RaS2 (space group C2/c); DFT-PBEsol; calculated direct gap E_g,dir: 1.569 eV